Calculated properties

Q: What does RPBE//r2SCAN+rVV10 give for the reaction La* + Hacac(g) → La(acac)* + H* (on O) at a top La atom (originally bonded to 6 O) on clean h-La2O3(0001) (1.20 nm² surface cell) (remark: not checked against measurements)?
A: The reaction energy for uptake of the ligand is -0.34 eV.

Q: What does harmonic transition-state theory on r2SCAN+rVV10//rev-vdW-DF2 give for CH3C(C)C(C)CH(a) → CH2C(C)C(C)CH(a) + H(a) on the Ru(10-11) facet (remark: the same calculation in rev-vdW-DF2 missed its lab check on barriers)?
A: The log10(k_1/s⁻¹), forward step, T = 200 °C is 8.2, the log10(k_1/s⁻¹), forward step, T = 300 °C is 8.9, the log10(k_1/s⁻¹), forward step, T = 400 °C is 9.5 and the log₁₀(k_−1/s⁻¹), reverse step, per site with θ = 1 for each reacting adsorbate, T = 300 °C is 5.6.

Q: What does ωB97X-D3(BJ) give for gaseous AlCl2(dmae) (name: dichloro(2-dimethylaminoethoxo)aluminium)?
A: The shortest central atom–ligand distance d(Al–Cl) is 2.110 Å, the longest Al(center)–Cl(ligand) distance is 2.120 Å, the Al–O distance is 1.729 Å, the Al–N distance is 2.007 Å, the θ(Cl–Al–Cl) is 114 deg and the Cl-Al-N bond angle (min.) is 105 deg.

Q: What does scalar-relativistic MP2 give for a single gas-phase pair of neutral Te atoms (head-on impact, CM-frame energies, lowest electronic state obtained) (remark: not checked against measurements)?
A: The r_min(E = 1 eV) is 2.049 Å, the r_min(E = 3 eV) is 1.971 Å, the r_min(E = 10 eV) is 1.806 Å, the r_min(E = 30 eV) is 1.578 Å, the r_min(E = 100 eV) is 1.276 Å and the r_min(E = 300 eV) is 1.013 Å.